Simulation summary

reaction Ru(Me-amd)2(CO)2* + O* → Ru(CH3NC(CH3)NCH2)(Me-amd)(CO)2* + OH* on Ru(10-11), Me-amd: N,N'-dimethylacetamidinate | optB88-vdW//rev-vdW-DF2 (remark: the same calculation in rev-vdW-DF2 missed its lab check; a lower path, on which other bonds change too, may exist) | Ea relative to separately adsorbed reactants: 1.42 eV
bare W(110) slab, Hf(NO3)4 adsorbed on a full inhibitor layer of butanethiol (bound by BuSH → C4H9* + S* + ½ H2; 2.7 per nm²), A = 1.48 nm² per cell | transition-state theory on r2SCAN+rVV10 (remark: not checked against measurements; the adsorbed precursor is ionized, so this holds only at about one per cell; with estimated vibrations) | molecular desorption activation energy from the local Arrhenius slope at 250 °C: 0.88 eV | log10 of the attempt frequency for molecular desorption in s⁻¹ at 250 °C: 17.7 | log10 of the rate constant for non-dissociative desorption in s⁻¹ at 150 °C: 7.1 | log10 of the rate constant for non-dissociative desorption in s⁻¹ at 250 °C: 9.2 | log10 of the rate constant for non-dissociative desorption in s⁻¹ at 350 °C: 10.5
zinc-blende InP (space group F-43m), Se on P's site, charge +1 | r²SCAN | d(Se–In) for the 4 closest In atoms: 2.74 Å | force constant k of the Se–In stretch (4 nearest In atoms): 3.0 eV/Å²
H-loss channel forming WHF₂⁻ in DEA to gaseous WH₂F₂ | B2GP-PLYP-D3(BJ)//ωB97X-D3(BJ) (remark: not checked against measurements; a ground state's spin is unsure) | thermodynamic threshold (T = 0 K): 1.76 eV